Calculated properties

Crystal & Space group & System & Theory & Remark & Result & lab value \\
\hline
Cd8SSeTe6 & Pmm2 & - & r2SCAN & - & a-axis lattice constant 9.093 Å; b-axis length 9.104 Å; lattice constant c 6.388 Å; crystallographic density D$_{x}$ 5.577 g cm⁻³; average nearest-neighbour interatomic distance 2.720 Å; average distance between Cd and its 4 nearest neighbours 2.783 Å & - \\
2H ε-GaSe & - & indium replacing gallium ($\mathrm{In_{Ga}}$) (site 1 of 2), substitution level 1/16 & PBE+D3(BJ) & - & a-axis lattice constant 3.792 Å; lattice constant c 15.92 Å; average nearest-neighbor distance at the 4-coordinate dopant site 2.612 Å; ΔV$_{atom}$/V$_{atom}$ 1.206 % & - \\
GeSb2STe3 & R3m & Ga substituting for Ge, 1 in 4 & r2SCAN+rVV10 & - & a-axis lattice constant 4.144 Å; lattice constant c 40.81 Å; average nearest-neighbor distance at the 3-coordinate dopant site 2.762 Å; ΔV$_{atom}$/V$_{atom}$ -0.842 % & - \\
SnSi$_{7}$ (tin silicide) & No. 35 & - & PBE & - & a-axis lattice constant 3.952 Å; b-axis length 9.582 Å; lattice constant c 9.861 Å; crystallographic density D$_{x}$ 2.804 g cm⁻³; average nearest-neighbour interatomic distance 2.401 Å; average distance between Sn and its 4 nearest neighbours 2.596 Å & - \\
Ruddlesden–Popper LiLaTiO$_{4}$ & - & - & PBE & - & a-axis lattice constant 3.766 Å; lattice constant c 12.35 Å; crystallographic density D$_{x}$ 4.885 g cm⁻³; average nearest-neighbour interatomic distance 2.036 Å; separation of the closest pair of atoms 1.788 Å & a = 3.772, c = 12.083 Å (Ruddlesden-Popper type) \\
Ga$_{5}$AlN$_{6}$ (gallium aluminum nitride) & No. 157 & carbon replacing nitrogen ($\mathrm{C_{N}}$) (site 3 of 3), dopant: C, 5.56% & r2SCAN & - & a-axis lattice constant 5.501 Å; lattice constant c 5.194 Å; average nearest-neighbor distance at the 4-coordinate dopant site 1.958 Å; ΔV$_{atom}$/V$_{atom}$ 0.762 % & - \\
γ''-FeN & - & cobalt replacing iron ($\mathrm{Co_{Fe}}$), substitution level 1/16 & PBEsol & doubtful & a-axis lattice constant 4.177 Å; average nearest-neighbor distance at the 4-coordinate dopant site 1.842 Å; ΔV$_{atom}$/V$_{atom}$ 0.111 % & - \\
Ti2SiGe & P21/m & - & PBEsol & - & a-axis lattice constant 5.022 Å; b-axis length 3.633 Å; lattice constant c 13.41 Å & - \\
YCuAs$_{2}$ (yttrium copper arsenide) & No. 129 & zinc replacing arsenic ($\mathrm{Zn_{As}}$) (8-fold site), substitution level 1/16 & PBEsol & - & a-axis lattice constant 3.862 Å; lattice constant c 9.699 Å; average nearest-neighbor distance at the 8-coordinate dopant site 2.881 Å; ΔV$_{atom}$/V$_{atom}$ -0.159 % & - \\
Ga$_{3}$AlAs$_{3}$Sb & No. 6 & cadmium replacing aluminum ($\mathrm{Cd_{Al}}$), substitution level 1/4 & r2SCAN & - & a-axis lattice constant 7.139 Å; b-axis length 4.116 Å; lattice constant c 7.124 Å; average nearest-neighbor distance at the 4-coordinate dopant site 2.646 Å; ΔV$_{atom}$/V$_{atom}$ 1.012 % & - \\
SnGe$_{2}$STe$_{2}$ & No. 156 & - & PBE & - & a-axis lattice constant 4.191 Å; lattice constant c 10.86 Å; crystallographic density D$_{x}$ 5.543 g cm⁻³; average nearest-neighbour interatomic distance 2.813 Å; average distance between S and its 6 nearest neighbours 2.929 Å & - \\
rock-salt SrO & Fm-3m & Cd substituting for Sr, 1 in 16 & PBEsol & - & a-axis lattice constant 5.107 Å; average nearest-neighbor distance at the 6-coordinate dopant site 2.521 Å; ΔV$_{atom}$/V$_{atom}$ -1.540 % & - \\
GeSi$_{9}$ & No. 82 & - & r2SCAN & - & a-axis lattice constant 8.633 Å; lattice constant c 5.460 Å & - \\
Sr6AlGaN6 & P-6 & C substituting for N (next to 1 Ga), 1 in 12 & r2SCAN & - & a-axis lattice constant 7.587 Å; lattice constant c 5.415 Å; average distance from the dopant site to its nearest neighbor 1.953 Å; ΔV$_{atom}$/V$_{atom}$ 1.090 % & - \\
GaAlP$_{2}$ (gallium aluminum phosphide) & No. 115 & silicon replacing gallium ($\mathrm{Si_{Ga}}$), substitution level 1/8 & PBEsol & - & a-axis lattice constant 3.831 Å; lattice constant c 5.478 Å; average nearest-neighbor distance at the 4-coordinate dopant site 2.283 Å; ΔV$_{atom}$/V$_{atom}$ -0.919 % & - \\
ZrTiN$_{2}$ (zirconium titanium nitride) & No. 10 & oxygen replacing nitrogen ($\mathrm{O_{N}}$) (next to 2 Ti and 4 Zr), substitution level 1/16 & PBEsol & - & a-axis lattice constant 5.374 Å; b-axis length 3.109 Å; lattice constant c 10.31 Å; average nearest-neighbor distance at the 6-coordinate dopant site 2.293 Å; ΔV$_{atom}$/V$_{atom}$ 0.110 % & - \\
TaMoS$_{3}$Se & No. 156 & - & r2SCAN+D3(BJ) & - & a-axis lattice constant 3.281 Å; lattice constant c 12.41 Å & - \\
Ga$_{3}$Al$_{3}$As$_{5}$Sb & No. 156 & - & PBE & - & a-axis lattice constant 4.109 Å; lattice constant c 20.33 Å & - \\
Zn$_{4}$Se$_{3}$Te & No. 156 & chlorine replacing selenium ($\mathrm{Cl_{Se}}$) (site 1 of 3), dopant: Cl, 8.33% & r2SCAN & - & a-axis lattice constant 4.114 Å; lattice constant c 13.38 Å; average nearest-neighbor distance at the 4-coordinate dopant site 2.624 Å; ΔV$_{atom}$/V$_{atom}$ 1.373 % & - \\
HfZr$_{2}$S$_{5}$Se & No. 156 & - & PBE+D3(BJ) & - & a-axis lattice constant 3.644 Å; lattice constant c 17.32 Å & - \\
GeSb$_{2}$Te$_{4}$ & No. 160 & - & rev-vdW-DF2 & - & a-axis lattice constant 4.282 Å; lattice constant c 41.27 Å; crystallographic density D$_{x}$ 6.285 g cm⁻³; average nearest-neighbour interatomic distance 2.992 Å; average layer spacing d$_{avg}$ 13.76 Å & GeSb2Te4 (stable, layered, R-3m): density = 6.467 g/cm³ (calculated from lattice parameters) \\
In$_{3}$AlP$_{2}$As$_{2}$ & No. 160 & germanium replacing arsenic ($\mathrm{Ge_{As}}$) (next to 3 Al and 1 In), dopant: Ge, 25% & PBE & - & a-axis lattice constant 4.213 Å; lattice constant c 41.53 Å; average nearest-neighbor distance at the 4-coordinate dopant site 2.594 Å; ΔV$_{atom}$/V$_{atom}$ 0.631 % & - \\
CoAuIn4 & R-3m & - & PBE & - & a-axis lattice constant 4.535 Å; lattice constant c 22.51 Å; crystallographic density D$_{x}$ 8.884 g cm⁻³; average nearest-neighbour interatomic distance 2.691 Å; separation of the closest pair of atoms 2.615 Å & - \\
Zr$_{2}$AlC MAX phase & - & - & r2SCAN & - & a-axis lattice constant 3.319 Å; lattice constant c 14.59 Å & a = 3.32, c = 14.56 Å \\
NaFeO2 & C2/m & Ni substituting for Fe, 1 in 8 & PBEsol & - & a-axis lattice constant 5.386 Å; b-axis length 2.896 Å; lattice constant c 5.583 Å; average nearest-neighbor distance at the 6-coordinate dopant site 2.067 Å; ΔV$_{atom}$/V$_{atom}$ -1.065 % & - \\
half-Heusler TaRuSb & - & molybdenum replacing tantalum ($\mathrm{Mo_{Ta}}$), substitution level 1/8 & PBEsol & - & a-axis lattice constant 6.115 Å; average nearest-neighbor distance at the 4-coordinate dopant site 2.629 Å; ΔV$_{atom}$/V$_{atom}$ -0.407 % & - \\
Ba$_{2}$ZrRuO$_{6}$ (barium zirconium ruthenium oxide) & No. 123 & strontium replacing barium ($\mathrm{Sr_{Ba}}$), substitution level 1/8 & r2SCAN & - & a-axis lattice constant 4.107 Å; lattice constant c 8.198 Å; average nearest-neighbor distance at the 12-coordinate dopant site 2.870 Å; ΔV$_{atom}$/V$_{atom}$ -0.604 % & - \\
MgO & F-43m & - & PBE & doubtful & a-axis lattice constant 4.612 Å & - \\
Si$_{2}$N$_{2}$O & No. 36 & gallium replacing silicon ($\mathrm{Ga_{Si}}$), dopant: Ga, 25% & PBEsol & - & a-axis lattice constant 9.147 Å; b-axis length 5.591 Å; lattice constant c 5.002 Å; average nearest-neighbor distance at the 4-coordinate dopant site 1.879 Å; ΔV$_{atom}$/V$_{atom}$ 6.576 % & - \\
4H-SiC & - & - & PBEsol & - & a-axis lattice constant 3.078 Å; lattice constant c 10.07 Å; crystallographic density D$_{x}$ 3.223 g cm⁻³; average nearest-neighbour interatomic distance 1.884 Å; closest contact distance among atoms other than hydrogen 1.883 Å & a = 3.081, c = 10.085 Å (4H), density = 3.211 g/cm³ (4H) \\
GeSi3 & P2/m & - & PBEsol & - & a-axis lattice constant 6.393 Å; b-axis length 3.879 Å; lattice constant c 6.695 Å & - \\
TiTaCN & No. 160 & phosphorus replacing nitrogen ($\mathrm{P_{N}}$), dopant: P, 14.3% & r2SCAN & - & a-axis lattice constant 3.123 Å; lattice constant c 15.41 Å; average nearest-neighbor distance at the 6-coordinate dopant site 2.372 Å; ΔV$_{atom}$/V$_{atom}$ 3.810 % & - \\